Be3Hg2S4Se (space group R3m, rhombohedral) by DFT-HSE06 (remark: doubtful: it includes the strain energy of another functional's geometry) => heat of formation -0.59 eV per atom
NiV3Ta2 (space group R-3m, rhombohedral) by DFT-r2SCAN => volume 14.3 A^3/atom